First-principles data

Si: silicon with 1 B and 1 H added, and 3 Si removed, structure 32a53a / PBEsol / E − E_start -1.45 eV
HfO2: polar orthorhombic HfO2 with 1 Si, 1 Y and 1 H added, and 2 Hf removed, structure ca393d / PBEsol / E − E_start -0.43 eV